Relaxed structures from a DFT study of a Si vacancy near the interface of SiO2 on Si(111)

They can include metastable forms and reference structures, such as a clean host or a free molecule. Learned potentials proposed many of the starting structures, and made any amorphous part.

A periodic cell (H12O170Si363), relaxed in HSE06:
545
Lattice="11.5491 13.3358 0 -11.5491 13.3358 0 -0.2515 0.7446 30.4363" pbc="T T T"
Si -0.191 0.241 0.623
Si -2.066 3.595 0.554
Si 7.556 13.525 0.648
Si -2.089 16.934 0.583
Si -1.994 10.245 0.693
Si -5.983 10.339 0.707
Si 1.815 10.255 0.744
Si 5.561 10.312 0.698
Si -3.994 13.532 0.693
Si -0.145 13.598 0.709
Si -0.012 20.213 0.735
Si -2.023 23.563 0.679
Si 1.79 23.6 0.731
Si 0.004 6.868 0.753
Si 3.719 6.893 0.756
Si 3.736 13.714 0.799
Si 1.906 16.779 0.756
Si 5.618 16.933 0.835
Si 3.716 20.266 0.75
Si 1.9 3.413 0.883
Si -3.955 6.84 0.874
Si -7.836 13.714 0.917
Si -3.988 20.133 0.866
Si -6.075 16.813 1.134
Si -0.164 2.437 1.426
Si 7.534 9.123 1.357
Si -3.992 9.159 1.366
Si -9.798 12.517 1.418
Si -0.146 15.827 1.448
Si 7.59 15.787 1.389
Si 1.869 5.692 1.541
Si -1.96 5.766 1.495
Si -0.089 9.111 1.506
Si 3.716 9.122 1.528
Si -7.845 9.166 1.522
Si 9.479 12.444 1.47
Si -2.048 12.462 1.49
Si 1.814 12.503 1.456
Si 5.628 12.504 1.508
Si -3.985 15.778 1.469
Si 1.863 19.049 1.496
Si -1.976 19.119 1.494
Si -0.107 22.451 1.484
Si -5.919 12.516 1.565
Si -5.945 19.1 1.635
Si 5.627 19.154 1.591
Si 3.773 15.827 1.767
Si -7.966 15.702 2.153
Si 0.032 2.097 3.757
Si -1.898 5.661 3.844
Si -3.933 9.123 3.765
Si 7.571 9.121 3.756
Si 9.439 12.436 3.822
Si -2.038 12.473 3.846
Si 1.81 12.485 3.825
Si -9.988 12.822 3.752
Si -3.933 15.81 3.846
Si -0.102 15.829 3.826
Si 7.619 15.81 3.768
Si -1.968 19.143 3.848
Si -0.095 22.492 3.824
Si 1.873 5.707 3.897
Si -0.089 9.11 3.855
Si 3.743 9.117 3.874
Si -7.856 9.288 3.866
Si -5.903 12.514 3.911
Si 5.637 12.481 3.859
Si 1.865 19.129 3.855
Si 5.659 19.2 3.917
Si -5.883 19.122 3.959
Si 3.773 15.824 4.053
Si -7.991 15.667 4.537
Si 0.032 4.428 4.62
Si -3.921 4.701 4.59
Si -1.998 7.951 4.591
Si 1.828 7.971 4.632
Si -5.897 8.129 4.625
Si -3.957 11.341 4.621
Si 7.544 11.323 4.602
Si -0.106 11.353 4.617
Si 3.72 11.359 4.637
Si -7.964 11.602 4.612
Si -2.011 14.697 4.64
Si 9.521 14.658 4.575
Si -3.902 18.04 4.628
Si -2.029 21.388 4.593
Si 1.833 21.384 4.606
Si -0.137 24.741 4.568
Si 5.68 8.03 4.657
Si 1.807 14.693 4.666
Si 5.729 14.69 4.667
Si -0.061 18.038 4.652
Si 3.772 18.064 4.727
Si 3.777 4.667 4.805
Si -5.835 14.709 4.759
Si -9.377 14.883 6.705
Si -3.895 4.71 6.947
Si 9.611 14.715 6.923
Si -0.049 24.765 6.915
Si -0.017 4.659 6.965
Si -1.988 8.019 6.958
Si 1.864 8.032 6.979
Si -5.838 8.076 6.977
Si 5.736 8.086 7.005
Si -7.792 11.441 6.968
Si -3.904 11.359 6.977
Si -0.073 11.374 6.972
Si 3.772 11.381 6.995
Si 7.635 11.377 6.959
Si -1.951 14.713 6.994
Si 1.858 14.702 7.02
Si 5.762 14.704 7.007
Si -3.88 18.068 6.983
Si -0.048 18.054 6.999
Si -1.982 21.411 6.962
Si 1.862 21.393 6.958
Si 3.832 4.792 7.113
Si -5.722 14.701 7.082
Si 3.791 18.062 7.051
Si -11.437 13.705 7.543
Si -1.969 3.595 7.728
Si -0.053 6.903 7.732
Si -5.857 10.301 7.748
Si -1.965 23.645 7.743
Si 1.846 23.623 7.728
Si 1.928 3.626 7.791
Si -3.92 6.934 7.754
Si 3.815 7.006 7.814
Si -1.982 10.245 7.761
Si 1.843 10.256 7.756
Si 5.717 10.299 7.782
Si -7.69 13.647 7.797
Si -3.828 13.567 7.808
Si -0.055 13.583 7.799
Si 3.811 13.607 7.78
Si 7.698 13.591 7.751
Si -1.97 16.943 7.766
Si 1.864 16.934 7.79
Si 5.741 16.939 7.754
Si -5.784 16.954 7.791
Si -3.895 20.295 7.779
Si -0.056 20.29 7.752
Si 3.788 20.297 7.768
Si -11.543 13.644 9.977
Si -1.974 3.607 10.077
Si 1.892 3.6 10.133
Si -3.916 6.94 10.12
Si -0.044 6.925 10.096
Si 3.806 6.96 10.148
Si 1.843 10.25 10.107
Si -5.842 10.289 10.109
Si -1.979 10.263 10.126
Si 5.721 10.287 10.134
Si -3.877 13.581 10.147
Si 3.803 13.609 10.145
Si 7.667 13.592 10.098
Si -1.972 16.95 10.111
Si 1.869 16.938 10.134
Si 5.75 16.939 10.096
Si -5.781 16.952 10.127
Si -3.898 20.293 10.141
Si -0.044 20.288 10.111
Si 3.793 20.282 10.112
Si -1.967 23.631 10.106
Si 1.844 23.603 10.082
Si -7.742 13.629 10.157
Si -0.072 13.586 10.153
Si -0.054 2.496 10.851
Si -1.972 5.833 10.866
Si 1.888 5.827 10.902
Si -0.072 9.134 10.932
Si -7.774 9.173 10.863
Si -3.91 9.173 10.898
Si 3.785 9.181 10.894
Si -9.684 12.488 10.851
Si -5.816 12.498 10.928
Si 1.866 12.466 10.887
Si 5.741 12.502 10.925
Si 9.612 12.527 10.867
Si -3.87 15.81 10.899
Si -0.066 15.825 10.891
Si 7.671 15.812 10.869
Si -7.711 15.87 10.902
Si 3.822 15.858 10.883
Si -5.826 19.166 10.921
Si -1.962 19.179 10.887
Si 1.878 19.165 10.905
Si 5.706 19.151 10.898
Si -3.887 22.527 10.907
Si -0.068 22.498 10.93
Si -1.987 12.472 10.973
Si -0.061 2.492 13.197
Si -1.955 5.841 13.214
Si 3.777 9.171 13.227
Si -9.706 12.463 13.201
Si 1.851 12.451 13.23
Si -3.865 15.806 13.242
Si -0.065 15.828 13.231
Si 7.681 15.807 13.216
Si -7.708 15.892 13.242
Si 3.834 15.886 13.228
Si -1.949 19.181 13.233
Si 3.77 22.502 13.201
Si 1.893 5.825 13.263
Si -0.087 9.133 13.311
Si -3.902 9.176 13.261
Si -5.829 12.497 13.292
Si -2.023 12.488 13.34
Si 5.727 12.502 13.288
Si 9.551 12.515 13.267
Si -5.84 19.147 13.275
Si 5.699 19.14 13.256
Si 1.889 19.161 13.265
Si -3.888 22.521 13.265
Si -0.086 22.483 13.308
Si -9.643 14.721 13.824
Si 1.906 14.715 13.836
Si -3.872 4.705 13.917
Si -5.845 8.054 13.928
Si 5.717 8.063 13.939
Si -3.865 18.043 13.936
Si -0.04 4.71 13.998
Si 1.881 8.044 14.045
Si -7.772 11.371 14.004
Si 3.792 11.374 14.028
Si -5.811 14.747 14.025
Si 5.738 14.752 14.013
Si -0.038 18.047 14.021
Si 1.877 21.382 14.038
Si -0.099 24.724 14.048
Si -2.028 8.021 14.119
Si -0.097 11.372 14.066
Si 7.629 11.382 14.142
Si -1.956 14.726 14.119
Si 9.597 14.735 14.089
Si -2.02 21.364 14.127
Si -3.946 11.361 14.175
Si -7.762 18.079 14.179
Si 3.783 18.073 14.172
Si -9.61 14.691 16.106
Si 1.941 14.689 16.117
Si -5.853 8.049 16.243
Si -3.847 18.002 16.249
Si 7.698 18.004 16.23
Si -0.013 4.719 16.346
Si 5.703 8.051 16.253
Si 1.885 8.046 16.397
Si -7.809 11.352 16.351
Si -0.167 11.368 16.422
Si 3.748 11.357 16.373
Si -5.821 14.755 16.367
Si 5.73 14.759 16.356
Si -0.011 18.054 16.368
Si 1.883 21.38 16.391
Si -0.17 24.71 16.408
Si -2.068 7.957 16.518
Si -1.933 14.749 16.509
Si 9.618 14.753 16.483
Si -2.067 21.294 16.525
Si -4 11.341 16.593
Si 7.561 11.346 16.569
Si -7.77 18.081 16.62
Si 3.779 18.079 16.616
Si -11.467 13.633 17.045
Si -7.742 13.591 17.013
Si 3.814 13.599 17.025
Si 1.822 3.461 17.134
Si -4.096 6.799 17.14
Si 1.774 10.284 17.093
Si 0.083 13.629 17.056
Si 1.826 16.793 17.146
Si 5.809 16.99 17.143
Si 1.77 23.618 17.078
Si -1.925 3.688 17.215
Si -0.033 6.932 17.155
Si -3.928 13.648 17.174
Si 7.627 13.649 17.151
Si -5.742 16.989 17.151
Si -1.923 17.02 17.236
Si -4.094 20.134 17.154
Si -0.033 20.27 17.163
Si 3.861 7.063 17.292
Si -5.988 10.162 17.255
Si -2.06 10.178 17.3
Si 5.572 10.164 17.26
Si 3.859 20.397 17.289
Si -2.058 23.516 17.296
H -7.804 13.62 18.491
H 3.764 13.645 18.504
O -10.988 13.805 18.623
O 0.563 13.8 18.633
O 1.522 3.009 18.71
O -4.64 6.481 18.688
O 1.654 10.315 18.724
O 1.539 16.335 18.723
O -4.642 19.814 18.702
O 1.651 23.644 18.709
O -4.112 13.858 18.799
O 7.447 13.851 18.776
O -5.407 17.226 18.758
O 6.143 17.23 18.75
O -1.816 3.921 18.853
O 4.147 7.455 18.893
O -6.294 9.854 18.868
O 5.271 9.853 18.875
O -2.024 9.985 18.948
O -1.81 17.251 18.874
O 4.145 20.789 18.89
O -2.027 23.32 18.944
Si 0.188 6.821 19.486
Si -10.34 14.98 19.529
Si 1.21 14.973 19.541
Si 0.185 20.159 19.493
Si -4.986 18.521 19.647
Si 6.564 18.526 19.636
Si -6.997 8.734 19.836
Si 4.558 8.734 19.839
H 1.234 5.841 19.852
H 1.232 19.18 19.861
O -1.268 6.269 20.035
O -1.269 19.604 20.044
O 0.629 8.281 20.095
Si 1.631 9.563 20.143
O -3.582 11.694 20.141
O 7.969 11.69 20.135
O 0.621 21.621 20.098
Si 1.627 22.901 20.133
Si -2.02 4.828 20.191
Si -3.515 13.301 20.175
Si 8.032 13.297 20.158
O -8.986 14.46 20.24
Si -2.019 18.163 20.208
O -1.996 13.794 20.345
O 9.547 13.799 20.339
O 2.549 14.437 20.267
O -3.611 4.933 20.44
Si -2.651 10.397 20.379
O -3.612 18.263 20.45
Si -2.652 23.729 20.377
O 3.163 9.206 20.506
O 3.156 22.538 20.502
O 0.145 1.901 20.709
O 0.14 15.242 20.714
O -6.233 18.707 20.678
O 5.32 18.721 20.668
O -3.556 9.246 21.05
O -6.006 8.493 21.118
O 5.545 8.482 21.12
O -3.556 22.58 21.055
O 1.128 10.636 21.229
O 1.129 23.983 21.21
O -1.484 10.718 21.423
O -4.328 13.869 21.415
O 7.197 13.862 21.382
Si -0.893 14.227 21.432
Si 10.654 14.226 21.424
O -1.483 24.047 21.42
O -1.426 4.145 21.507
O -6.769 14.749 21.541
O -1.429 17.489 21.532
O 4.757 14.739 21.564
Si -8.367 14.816 21.679
Si 3.16 14.804 21.707
O -0.138 12.895 21.932
O -0.145 26.228 21.921
Si -4.829 9.149 22.044
Si 6.719 9.14 22.048
Si -0.108 11.284 22.018
Si -0.107 24.618 22.008
O -8.839 16.3 22.133
O 2.694 16.295 22.143
Si -6.365 18.829 22.288
Si 5.189 18.839 22.278
Si -5.52 14.222 22.403
Si 6.029 14.219 22.394
O 1.39 6.802 22.594
O -5.238 10.602 22.62
O 6.301 10.593 22.618
O -1.512 15.106 22.649
O 10.037 15.108 22.641
O 1.393 20.145 22.588
O -4.915 6.075 22.689
O -4.916 19.399 22.692
O 3.938 6.426 22.772
O -8.878 13.774 22.815
O 3.942 19.768 22.767
Si -1.124 3.342 22.858
O 2.638 13.776 22.851
Si -1.13 16.675 22.878
H 0.598 7.193 22.961
H 0.606 20.546 22.955
O -6.442 17.423 23.08
O 5.116 17.426 23.058
O 0.414 3.459 23.237
O -5.968 12.953 23.26
O 5.595 12.957 23.266
O 0.406 16.797 23.266
O -4.429 8.384 23.434
O -4.994 15.318 23.449
O 6.584 15.327 23.412
O -4.436 21.708 23.44
Si 1.975 3.385 23.519
Si 1.971 16.727 23.533
O 0.02 24.158 23.537
Si 2.549 6.329 23.623
O 0.005 10.831 23.55
Si 2.551 19.672 23.617
Si -5.514 11.556 23.887
Si 6.032 11.55 23.883
Si -4.522 6.881 24.014
Si -4.528 20.203 24.019
O -1.884 3.995 24.108
O 2.447 4.795 24.087
O -1.899 17.312 24.131
O 2.45 18.139 24.082
Si -5.598 16.605 24.184
Si 5.973 16.607 24.151
Si -9.282 14.021 24.368
Si 2.253 14.037 24.41
O -3.129 6.311 24.639
O -10.794 13.544 24.596
O -9.238 15.608 24.641
O -3.136 19.634 24.646
O 0.738 13.588 24.678
O 2.32 15.626 24.662
O -6.74 11.049 24.799
O 4.802 11.055 24.795
O -4.363 17.382 24.841
O 7.201 17.393 24.814
O 7.316 11.731 24.866
O -4.233 11.752 24.874
H -1.707 13.094 24.892
H 9.85 13.116 24.885
O 2.352 7.139 25.022
Si 0.705 10.575 24.97
O 2.284 10.873 24.958
O 2.352 20.48 25.016
Si 0.709 23.908 24.962
O 2.291 24.193 24.972
Si -2.918 4.744 25.063
Si -2.931 18.069 25.083
O -5.756 19.942 25.066
O 5.801 19.973 25.066
O 0.568 9.015 25.312
O -8.254 13.237 25.334
O 0.559 22.35 25.305
O 3.292 13.244 25.356
O -6.587 16.222 25.402
O 4.991 16.206 25.367
Si -8.012 11.657 25.585
Si 3.531 11.659 25.585
Si -0.452 13.058 25.639
Si -0.424 26.402 25.596
O -0.009 11.542 26.047
O -0.011 24.884 26.029
Si 1.451 7.925 26.107
Si 1.445 21.262 26.1
Si -4.032 11.953 26.471
Si 7.512 11.952 26.46
O -2.46 4.622 26.609
O -2.478 17.957 26.631
Si 5.72 19.617 26.649
Si -5.834 19.597 26.652
O 7.487 13.516 26.848
O -2.63 11.277 26.92
O 8.91 11.271 26.913
O -4.071 13.509 26.887
O 11.06 14.017 26.881
Si 5.068 16.598 26.932
O 0.324 7.12 26.972
O -0.598 13.966 26.955
Si -6.498 16.594 26.973
O 5.766 18.055 27.038
O 0.316 20.454 26.962
O -5.78 18.043 27.077
O -4.522 7.023 27.19
O 2.443 8.57 27.213
O 3.746 11.438 27.175
O -7.792 11.463 27.179
O -4.529 20.356 27.176
O 2.437 21.912 27.203
O 4.343 6.8 27.272
O -5.201 11.209 27.267
O 6.339 11.225 27.268
O 4.352 20.155 27.279
O 3.621 16.648 27.62
O -5.661 15.452 27.732
O 5.919 15.478 27.708
O -7.933 16.652 27.689
O -0.609 3.154 27.821
O -0.93 9.357 27.827
O -3.093 15.717 27.812
O 8.497 15.709 27.786
O -0.651 16.474 27.85
O -0.949 22.687 27.806
Si -2.135 3.683 27.889
O 1.543 15.118 27.937
Si -2.169 17.02 27.916
Si 3.733 8.064 28.046
Si -6.554 10.839 28.022
Si 4.989 10.821 28.012
Si -4.283 14.67 27.987
Si 7.289 14.678 27.952
Si 3.727 21.418 28.043
Si -0.03 1.659 28.057
O -2.088 7.033 28.11
Si -0.651 7.77 28.098
O -6.71 9.24 28.074
O 4.851 9.218 28.059
Si -2.251 10.257 28.115
Si -0.052 14.985 28.063
O -9.98 15.116 28.113
O -2.103 20.363 28.113
Si -0.667 21.101 28.083
Si -2.269 23.583 28.104
Si -3.582 7.611 28.323
O -3.486 9.219 28.285
Si -3.6 20.937 28.32
O -3.503 22.546 28.282
Si 2.666 15.97 28.717
Si -8.841 15.996 28.841
O -2.361 4.394 29.331
O 7.275 14.076 29.446
O 10.954 14.346 29.424
O -2.401 17.73 29.359
O 3.367 7.643 29.55
O -2.093 11.09 29.485
O 5.044 11.345 29.528
O -6.482 11.377 29.534
O -4.281 14.087 29.489
O -0.471 14.385 29.502
O -0.014 20.926 29.542
O 3.346 21.009 29.545
O -2.113 24.413 29.475
O 0 7.585 29.558
O 3.478 14.905 29.64
O 1.964 17.146 29.603
O 2.046 3.844 29.739
O -4.26 7.199 29.71
H 1.581 10.964 29.689
O -4.298 20.518 29.697
H 1.558 24.341 29.675
O -7.996 14.98 29.784
H 5.206 17.709 29.792
H -6.666 17.462 30.122
